Calculated properties

YHfNb2Ge2 (P4mm)
functional: PET-MAD-S 1.6 (machine-learned potential)
energy of formation: -0.66 eV/atom

2H-Ag, sheared by +4.5% between the [0001] and [11-20] axes
functional: DFT (r2SCAN)
mean distance to the nearest neighbour: 2.871 Å
shortest distance from Ag to its first shell of neighbours: 2.871 Å
longest distance from Ag to its first shell of neighbours: 2.977 Å

Al1 Bi1 O6 Sr2 (#87)
functional: AK13
remark: doubtful
hole mass (harmonic mean over directions): 1.450 m_e

Bi1 F6 K2 Rb1 (#146), under biaxial strain of +3% in the (11-20) plane
functional: DFT (PBEsol)
static permittivity: 6.7

C2 N1 O3 Y6 (#12)
functional: SevenNet-0 (machine-learned potential)
transverse speed of sound in a polycrystal: 3.253 km/s
elastic Debye temperature: 438.0 K

Ba2Sb (Fm-3m)
functional: TM
density of states within about 0.2 eV of the Fermi level: 0.860 states/eV per atom
mean Fermi velocity: 3.221 10⁵ m/s

Br3 Cl1 Hg1 Na2 (#8)
functional: RS-DDH
computed smallest direct gap: 4.603 eV

Pb3 S4 Sr1 (#166), +0.5% [1-100] uniaxial strain
functional: DFT (PBEsol)
remark: doubtful
mean electronic relative permittivity: 10.87
long-wavelength refractive index (mean over directions): 3.297

C1 Ga1 W2 (#160)
functional: SevenNet-0 (machine-learned potential)
bulk modulus: 197 GPa

AgPtCu (P4/nmm)
functional: DFT (PBEsol)
elastic constant C33: 198.1 GPa
elastic constant C44: 87.43 GPa
Poisson's ratio (Hill average): 0.361
longitudinal speed of sound in a polycrystal: 4.217 km/s
transverse speed of sound in a polycrystal: 1.965 km/s
elastic Debye temperature: 271.6 K

ordered LiMg0.5Cd0.5N (#160)
functional: DFT (PBEsol)
bulk modulus: 99 GPa

ordered Mg0.25Cd0.75Se0.25Te0.75 (#160), sheared by +3.6% between the [11-20] and [0001] axes
functional: PBE0
computed band gap: 2.29 eV